Computed values

According to r²SCAN, the chlorine interstitial in AlAs has a nearest-neighbour Cl–Al distance, charge state +1 of 2.17 Å.